With PET-OMat-S (machine-learned potential), we obtain for Fe4CoPt3 [I4/mmm] (remark: without LO-TO splitting) a top zone-centre optical mode of 247 1/cm.
With GGA-PBEsol, we obtain for AgCoF4 [Cmmm] (remark: not the ground state; without LO-TO splitting) a top zone-centre optical mode of 521 1/cm.
With GGA-PBEsol, we obtain for TaMoN<sub>2</sub> [P-6m2] (remark: without LO-TO splitting) a top zone-centre optical mode of 611 1/cm.
With MEAM (force field), we obtain for TiNi3Al4 [I4/mmm] (remark: doubtful: it relaxed to a cell whose proportions differ from the given one's by over 8%; without LO-TO splitting) a top zone-centre optical mode of 440 1/cm.